First-principles data

| compound | space group | system | functional | electron band mass [m_e] |
|---|---|---|---|---|
| Na2Mg2AsP | P-4m2 | - | vdW-DF-C09 | 0.12 |
| BeZn3TeS3 | Imm2 | Cm order with 42% unlike pairs | r2SCAN | 0.24 |